Simulation summary

Crystal & Space group & Theory & Result \\
\hline
calcium gallium rhodium oxide Ca$_{2}$GaRhO$_{6}$ & P2$_{1}$/c, No. 14 & r²SCAN & elastic tensor component C$_{11}$ 264 GPa; elastic tensor component C$_{12}$ 135 GPa; elastic tensor component C$_{13}$ 129 GPa; elastic tensor component C$_{22}$ 269 GPa; elastic tensor component C$_{23}$ 123 GPa; elastic tensor component C$_{33}$ 284 GPa \\
BaSb2P & C2/m & r²SCAN+rVV10 & elastic tensor component C$_{44}$ 21.6 GPa; elastic tensor component C$_{55}$ 24.3 GPa; elastic tensor component C$_{66}$ 22.6 GPa; elastic tensor component C$_{15}$ -5.0 GPa; elastic tensor component C$_{25}$ -9.3 GPa; elastic tensor component C$_{35}$ 10.9 GPa \\
calcium gallium germanide Ca$_{3}$GaGe$_{3}$ & Imm2, No. 44 & r²SCAN & elastic tensor component C$_{11}$ 125 GPa; elastic tensor component C$_{12}$ 25.3 GPa; elastic tensor component C$_{13}$ 27.1 GPa; elastic tensor component C$_{22}$ 93.6 GPa; elastic tensor component C$_{23}$ 19.6 GPa; elastic tensor component C$_{33}$ 119 GPa \\
SrAlF5 & P21/c & r²SCAN & elastic tensor component C$_{46}$ -8.7 GPa \\
MgHfF6 & R-3 & r²SCAN & elastic tensor component C$_{11}$ 43.6 GPa; elastic tensor component C$_{12}$ -28.1 GPa; elastic tensor component C$_{13}$ 9.7 GPa; elastic tensor component C$_{33}$ 69.4 GPa; elastic tensor component C$_{44}$ 29.6 GPa; elastic tensor component C$_{14}$ -14.9 GPa \\
Ti$_{4}$BC$_{2}$ & Cmcm, No. 63 & r²SCAN & elastic tensor component C$_{11}$ 385 GPa; elastic tensor component C$_{12}$ 150 GPa; elastic tensor component C$_{13}$ 104 GPa; elastic tensor component C$_{22}$ 353 GPa; elastic tensor component C$_{23}$ 133 GPa; elastic tensor component C$_{33}$ 363 GPa \\
lithium manganese oxide LiMn$_{2}$O$_{4}$ & C2/m, No. 12 & r²SCAN+U & elastic tensor component C$_{44}$ 49.3 GPa; elastic tensor component C$_{55}$ 64.1 GPa; elastic tensor component C$_{66}$ 68.8 GPa; elastic tensor component C$_{15}$ -13.4 GPa; elastic tensor component C$_{25}$ 11.7 GPa; elastic tensor component C$_{35}$ -1.9 GPa \\
ZrIrGe & Pnma & r²SCAN & elastic tensor component C$_{44}$ 102 GPa; elastic tensor component C$_{55}$ 107 GPa; elastic tensor component C$_{66}$ 102 GPa \\